NZr [Fm-3m], substitutional Ga impurity at the Zr site (Ga$_\text{Zr}$), element-rich limits at μ$_i$ = μ$_i$(pure element) or where a vacancy formation energy reaches zero, other compounds neglected
functional: optB86b-vdW on r²SCAN geometries
remark: not checked against measurements
solution energy (Zr-rich, Ga from bulk Ga): 4.21 eV
solution energy (N-rich, Ga from bulk Ga): 1.40 eV

Al$_3$Ti [I4/mmm], substitutional Be impurity at the Al site (Be$_\text{Al}$), lowest-energy inequivalent site
functional: PBEsol on r²SCAN geometries
remark: not checked against measurements
solution energy (against bulk Be and bulk Al): 0.95 eV